a-HfO₂ with a surface OH coverage of 6.7 per nm², H2O adsorbed on a full inhibitor layer of methanethiol (bound by MeSH + OH* → CH3S* + H2O; 3.3 per nm²), 1.19 nm² supercell / HSE06-D3(BJ)//r²SCAN+rVV10 (remark: r2SCAN+rVV10 missed its lab check on layers' densities and losses; one patch of a glass that a learned potential made) / molecular adsorption energy (negative if bound): -0.50 eV